compound, symmetry, system, functional, remark, highest zone-center phonon [cm-1]
CdO3Zn2, Immm, -, r²SCAN, without LO-TO splitting, 473
HfSe2TaTe2, P-3m1, -, rVV10, without LO-TO splitting, 217
Rh3Zn2Sb, P-3m1, +2% uniaxial strain along [11-20], r²SCAN, without LO-TO splitting, 205
CaO6PbTi2, Pmm2, -, r²SCAN, without LO-TO splitting, 768